WMoSi<sub>4</sub> (No. 129)
functional: PET-OMat-S (machine-learned potential)
atomic volume: 14 A^3/atom